DFT results

[r²SCAN] Al5Ni2Ru3 [P2/m, monoclinic]: lattice constant a = 6.474 Å, lattice constant b = 3.023 Å, lattice constant c = 6.494 Å, density = 7.259 g/cm³, mean distance to the nearest neighbour = 2.508 Å, β of the conventional cell = 90.45 °
[r²SCAN] WMo2Se4Te2, sheet: lattice constant a = 3.400 Å, lattice constant b = 17.62 Å, height between the outermost atoms = 3.550 Å